Calculated properties

We ran r2SCAN+rVV10 shifted to the HSE06 gap on C14H13N3O2S (space group P-1) and found that its static index of refraction (electronic only) is 1.89, its high-frequency dielectric constant is 3.56, its real part of the complex refractive index at 589 nm is 1.98, its birefringence in the long-wavelength limit is 0.527, its refractive-index anisotropy at 589 nm is 0.663 and its νd is 10. We ran r2SCAN shifted to the HSE06 gap on GeLi3Mg5Sb3 (space group R3m) and found that its static index of refraction (electronic only) is 3.08, its high-frequency dielectric constant is 9.49, its real part of the complex refractive index at 589 nm is 3.79, its birefringence in the long-wavelength limit is 0.061, its refractive-index anisotropy at 589 nm is 0.242 and its threshold energy for direct absorption of 1 per micrometer is 1.74 eV. When RaS2Tl2 (space group R-3m) is calculated with r2SCAN+rVV10 shifted to the HSE06 gap, the static index of refraction (electronic only) is 2.68, the high-frequency dielectric constant is 7.18, the real part of the complex refractive index at 589 nm is 2.99, the birefringence in the long-wavelength limit is 0.018, the refractive-index anisotropy at 589 nm is 0.027 and the threshold energy for direct absorption of 1 per micrometer is 2.66 eV. We ran r2SCAN+rVV10 shifted to the HSE06 gap on AmI6Na3 (space group C2) and found that its static index of refraction (electronic only) is 1.93, its high-frequency dielectric constant is 3.74, its real part of the complex refractive index at 589 nm is 1.90, its birefringence in the long-wavelength limit is 0.022, its refractive-index anisotropy at 589 nm is 0.423 and its threshold energy for direct absorption of 1 per micrometer is 1.87 eV. When Ra2OAtF (space group C2/m) is calculated with r2SCAN shifted to the HSE06 gap with spin–orbit coupling, the static index of refraction (electronic only) is 1.92, the high-frequency dielectric constant is 3.69, the real part of the complex refractive index at 589 nm is 1.98, the birefringence in the long-wavelength limit is 0.038, the refractive-index anisotropy at 589 nm is 0.046 and the νd is 20. We ran r2SCAN+U shifted to the HSE06 gap on CaO10P2V2 (space group Fdd2) and found that its static index of refraction (electronic only) is 1.90, its high-frequency dielectric constant is 3.61, its real part of the complex refractive index at 589 nm is 1.94, its birefringence in the long-wavelength limit is 0.172, its refractive-index anisotropy at 589 nm is 0.192 and its νd is 29. We ran r2SCAN+rVV10 shifted to the HSE06 gap on Ce2Cs3LaTe6 (space group C2/m) and found that its static index of refraction (electronic only) is 2.23, its high-frequency dielectric constant is 4.97, its real part of the complex refractive index at 589 nm is 2.35, its birefringence in the long-wavelength limit is 0.091, its refractive-index anisotropy at 589 nm is 0.123 and its threshold energy for direct absorption of 1 per micrometer is 3.56 eV. We ran r2SCAN+rVV10 shifted to the HSE06 gap on Na2TlNbSe4 (space group Fmm2) and found that its static index of refraction (electronic only) is 2.66, its high-frequency dielectric constant is 7.08, its real part of the complex refractive index at 589 nm is 3.14, its birefringence in the long-wavelength limit is 0.085, its refractive-index anisotropy at 589 nm is 0.153 and its threshold energy for direct absorption of 1 per micrometer is 2.22 eV. When AgF8Na2Zn (space group P-1) is calculated with r2SCAN shifted to the HSE06 gap, the static index of refraction (electronic only) is 1.70, the high-frequency dielectric constant is 2.88, the real part of the complex refractive index at 589 nm is 1.87, the birefringence in the long-wavelength limit is 0.416, the refractive-index anisotropy at 589 nm is 0.567 and the threshold energy for direct absorption of 1 per micrometer is 2.35 eV. When Cs2HfSc2Se6 (space group C2/m) is calculated with r2SCAN+rVV10 shifted to the HSE06 gap, the static index of refraction (electronic only) is 2.44, the high-frequency dielectric constant is 5.95, the real part of the complex refractive index at 589 nm is 2.69, the birefringence in the long-wavelength limit is 0.206, the refractive-index anisotropy at 589 nm is 0.354 and the threshold energy for direct absorption of 1 per micrometer is 2.79 eV. When xieite (Cr2FeO4) is calculated with r2SCAN+U shifted to the HSE06 gap, the static index of refraction (electronic only) is 2.30, the high-frequency dielectric constant is 5.27, the real part of the complex refractive index at 589 nm is 2.39, the birefringence in the long-wavelength limit is 0.062, the refractive-index anisotropy at 589 nm is 0.077 and the threshold energy for direct absorption of 1 per micrometer is 3.04 eV. Experiment gives Cr2FeO4 (chromite, Fd-3m) a refractive index of 2.1 (at 589 nm). We ran r2SCAN+U shifted to the HSE06 gap on Co4Cs7F15 (space group P21/c) and found that its static index of refraction (electronic only) is 1.54, its high-frequency dielectric constant is 2.36, its real part of the complex refractive index at 589 nm is 1.55, its birefringence in the long-wavelength limit is 0.005, its refractive-index anisotropy at 589 nm is 0.006 and its νd is 75. We ran r2SCAN shifted to the HSE06 gap on F5KTl2Zn (space group Immm) and found that its static index of refraction (electronic only) is 1.77, its high-frequency dielectric constant is 3.14, its real part of the complex refractive index at 589 nm is 1.81, its birefringence in the long-wavelength limit is 0.047, its refractive-index anisotropy at 589 nm is 0.060 and its νd is 25. When AlSe (space group P63mc) is calculated with r2SCAN+rVV10 shifted to the HSE06 gap, the static index of refraction (electronic only) is 2.50, the high-frequency dielectric constant is 6.24, the real part of the complex refractive index at 589 nm is 2.68, the birefringence in the long-wavelength limit is 0.128, the refractive-index anisotropy at 589 nm is 0.161 and the threshold energy for direct absorption of 1 per micrometer is 3.00 eV. We ran r2SCAN+rVV10 shifted to the HSE06 gap on Rb2SiTeSe2 (space group C2/m) and found that its static index of refraction (electronic only) is 2.09, its high-frequency dielectric constant is 4.38, its real part of the complex refractive index at 589 nm is 2.20, its birefringence in the long-wavelength limit is 0.203, its refractive-index anisotropy at 589 nm is 0.273 and its threshold energy for direct absorption of 1 per micrometer is 3.02 eV. We ran r2SCAN+rVV10 shifted to the HSE06 gap on AsCuF5 (space group C2/c) and found that its static index of refraction (electronic only) is 1.59, its high-frequency dielectric constant is 2.51, its real part of the complex refractive index at 589 nm is 1.60, its birefringence in the long-wavelength limit is 0.158, its refractive-index anisotropy at 589 nm is 0.174 and its νd is 48. We ran r2SCAN+U shifted to the HSE06 gap on LaO6Sr2W (space group P-1) and found that its static index of refraction (electronic only) is 2.27, its high-frequency dielectric constant is 5.16, its real part of the complex refractive index at 589 nm is 2.13, its birefringence in the long-wavelength limit is 0.094, its refractive-index anisotropy at 589 nm is 0.082 and its threshold energy for direct absorption of 1 per micrometer is 0.98 eV. We ran r2SCAN+U shifted to the HSE06 gap on Ni3O24P6Sb2V (space group R3) and found that its static index of refraction (electronic only) is 2.13, its high-frequency dielectric constant is 4.55, its real part of the complex refractive index at 589 nm is 2.23, its birefringence in the long-wavelength limit is 0.128, its refractive-index anisotropy at 589 nm is 0.258 and its threshold energy for direct absorption of 1 per micrometer is 1.23 eV. When AsI5Rb2 (space group I4mm) is calculated with r2SCAN+rVV10 shifted to the HSE06 gap, the static index of refraction (electronic only) is 2.19, the high-frequency dielectric constant is 4.81, the real part of the complex refractive index at 589 nm is 2.44, the birefringence in the long-wavelength limit is 0.320, the refractive-index anisotropy at 589 nm is 0.501 and the νd is 4.4. We ran r2SCAN shifted to the HSE06 gap on AgCrS2 (space group R-3m) and found that its static index of refraction (electronic only) is 2.80, its high-frequency dielectric constant is 7.85, its real part of the complex refractive index at 589 nm is 3.15, its birefringence in the long-wavelength limit is 0.082, its refractive-index anisotropy at 589 nm is 0.045 and its threshold energy for direct absorption of 1 per micrometer is 2.52 eV. When LiC5H3O2N4·2H2O (space group P1) is calculated with r2SCAN+rVV10 shifted to the HSE06 gap, the static index of refraction (electronic only) is 1.73, the high-frequency dielectric constant is 3.00, the real part of the complex refractive index at 589 nm is 1.77, the birefringence in the long-wavelength limit is 0.425, the refractive-index anisotropy at 589 nm is 0.481 and the νd is 23. When AsCa2MnO6 (space group P21/m) is calculated with r2SCAN+U shifted to the HSE06 gap, the static index of refraction (electronic only) is 2.05, the high-frequency dielectric constant is 4.22, the real part of the complex refractive index at 589 nm is 2.12, the birefringence in the long-wavelength limit is 0.109, the refractive-index anisotropy at 589 nm is 0.129 and the νd is 20. When C6H10N4O8S2Zn (space group P-1) is calculated with r2SCAN+rVV10 shifted to the HSE06 gap, the static index of refraction (electronic only) is 1.68, the high-frequency dielectric constant is 2.83, the real part of the complex refractive index at 589 nm is 1.70, the birefringence in the long-wavelength limit is 0.171, the refractive-index anisotropy at 589 nm is 0.187 and the νd is 45. We ran r2SCAN shifted to the HSE06 gap on Ba3GeO5 (space group P-43m) and found that its static index of refraction (electronic only) is 1.82, its high-frequency dielectric constant is 3.32, its real part of the complex refractive index at 589 nm is 1.85, its νd is 38, its threshold energy for direct absorption of 1 per micrometer is 4.98 eV and its computed absorption threshold measured from the band-gap energy is 1.11 eV. Experiment gives Ba3GeO5 (tetragonal) a refractive index of 1.9 (at 589 nm, least principal value).